Simulation summary

## amorphous indium gallium oxide with an atomic In:Ga ratio of 1:1, O atom (bonded to 1 In and 2 Ga; 2.64 Å from the defect) at an O vacancy with one H 2.1 Å away (charge -1; as H on metal; the missing O was bonded to 3 Ga; the metals nearest to the vacant site are Ga at 1.7 Å, In at 1.7 Å, Ga at 2.7 Å, Ga at 3.3 Å and Ga at 3.4 Å)
r²SCAN results
remark: such values missed their lab check; a learned potential made the glass; metals trap two of the electrons, and in HSE06 such forms are almost never as stable as charge +1; includes a lasting rearrangement of the glass
quadrupole coupling C_Q of ¹⁷O: 4.76 MHz
field-gradient asymmetry η: 0.51

## amorphous indium gallium zinc oxide with an atomic ratio of In:Ga:Zn = 3:2:1, O atom (bonded to 2 In and 1 Ga at 1.82 to 2.10 Å), defect-free, quenched sample 7
r²SCAN results
remark: such values missed their lab check; a learned potential made the glass
quadrupole coupling C_Q of ¹⁷O: 5.06 MHz
field-gradient asymmetry η: 0.36

## amorphous indium zinc oxide with an atomic In:Zn ratio of 1:5, O atom (neighbours Zn at 1.91 Å (which has 2 O), Zn at 2.00 Å (4 O), Zn at 2.09 Å (4 O), In at 2.24 Å (6 O); 2.84 Å from the defect) at an O vacancy (charge 0; the missing O was bonded to 1 In and 3 Zn; nearest metals Zn at 1.3 Å, Zn at 1.5 Å, Zn at 2.1 Å, In at 2.6 Å and In at 3.4 Å)
LAK on r2SCAN geometries results
remark: such values missed their lab check; a learned potential made the glass; includes a lasting rearrangement of the glass
quadrupole coupling C_Q of ¹⁷O: -1.25 MHz
field-gradient asymmetry η: 0.47

## amorphous indium gallium zinc oxide with an atomic ratio of In:Ga:Zn = 1:4:1, O atom (bonded to 3 Ga; 2.62 Å from the defect) at an O vacancy (charge +2; the missing O was bonded to 1 In and 2 Ga; nearest metals In at 1.8 Å, Ga at 2.2 Å, Ga at 2.5 Å, In at 3.2 Å and Ga at 3.5 Å)
LAK on r2SCAN geometries results
remark: such values missed their lab check; a learned potential made the glass; includes a lasting rearrangement of the glass
quadrupole coupling C_Q of ¹⁷O: 5.55 MHz

## amorphous gallium zinc oxide with an atomic Ga:Zn ratio of 5:1, O atom (bonded to 2 Ga and 1 Zn; 3.43 Å from the defect) at interstitial H (charge +1; as a hydroxyl; nearest metals Ga at 2.3 Å, Ga at 2.8 Å, Ga at 2.9 Å, Zn at 2.9 Å and Ga at 3.1 Å)
LAK on r2SCAN geometries results
remark: such values missed their lab check; a learned potential made the glass
quadrupole coupling C_Q of ¹⁷O: 4.69 MHz

## amorphous indium gallium zinc oxide with an atomic ratio of In:Ga:Zn = 1:3:6, O atom (bonded to 1 Ga and 2 Zn; 3.61 Å from the defect) at an O vacancy holding one H (charge +1; as H on metal; the missing O was bonded to 2 Ga and 1 Zn; nearest metals Ga at 1.8 Å, Ga at 1.8 Å, Zn at 2.6 Å, Zn at 3.2 Å and Ga at 3.4 Å)
LAK on r2SCAN geometries results
remark: such values missed their lab check; a learned potential made the glass
quadrupole coupling C_Q of ¹⁷O: 3.92 MHz

## amorphous gallium zinc oxide with an atomic Ga:Zn ratio of 2:1, O atom (bonded to 3 Ga and 1 Zn; to 2 Ga and 1 Zn without the defect; 3.73 Å from the defect) at interstitial H (charge -1; as a hydroxyl; nearest metals Ga at 2.4 Å, Zn at 2.5 Å, Zn at 2.6 Å, Zn at 2.6 Å and Ga at 2.7 Å)
HSE06 on r2SCAN geometries results
remark: such values missed their lab check; a learned potential made the glass; metals trap two of the electrons; includes a lasting rearrangement of the glass
quadrupole coupling C_Q of ¹⁷O: 3.39 MHz

## amorphous indium zinc oxide with an atomic In:Zn ratio of 2:1, O atom (bonded to 4 In at 2.14 to 2.17 Å), defect-free, quenched sample 5
r²SCAN results
remark: such values missed their lab check; a learned potential made the glass; the sign means little, as η is near 1
quadrupole coupling C_Q of ¹⁷O: -1.82 MHz
field-gradient asymmetry η: 0.99

## amorphous gallium zinc oxide with an atomic Ga:Zn ratio of 1:2, O atom (bonded to 3 Ga at 1.87 to 1.89 Å), defect-free, quenched sample 3
r²SCAN results
remark: such values missed their lab check; a learned potential made the glass
quadrupole coupling C_Q of ¹⁷O: 6.15 MHz
field-gradient asymmetry η: 0.07

## amorphous indium gallium zinc oxide with an atomic ratio of In:Ga:Zn = 3:1:1, O atom (bonded to 1 In, 1 Ga and 2 Zn at 1.94 to 2.28 Å), defect-free, quenched sample 7
HSE06 on r2SCAN geometries results
remark: such values missed their lab check; a learned potential made the glass
quadrupole coupling C_Q of ¹⁷O: -2.54 MHz

## amorphous indium gallium zinc oxide with an atomic ratio of In:Ga:Zn = 2:3:1, O atom (bonded to 1 In and 2 Ga; 2.37 Å from the defect) at interstitial H (charge -1; as H on metal; nearest metals Ga at 1.5 Å, Ga at 2.5 Å, Ga at 2.7 Å, In at 2.9 Å and In at 3.2 Å)
LAK on r2SCAN geometries results
remark: such values missed their lab check; a learned potential made the glass; usually not the lowest form at this charge
quadrupole coupling C_Q of ¹⁷O: 4.27 MHz

## amorphous indium gallium oxide with an atomic In:Ga ratio of 1:5, O atom (bonded to 1 In and 2 Ga; 1.76 Å from the defect) at interstitial H (charge +1; as a hydroxyl; nearest metals Ga at 2.5 Å, In at 2.6 Å, Ga at 2.6 Å, Ga at 2.7 Å and In at 2.8 Å)
LAK on r2SCAN geometries results
remark: such values missed their lab check; a learned potential made the glass
quadrupole coupling C_Q of ¹⁷O: 4.66 MHz